Nb₄TeS₅ (Cm) by SCAN+rVV10 (remark: doubtful: it includes the strain energy of another functional's geometry) => mixing enthalpy with respect to C2/m Nb₂Te₃ and C2/m Nb₂S₃ 67.7 meV/atom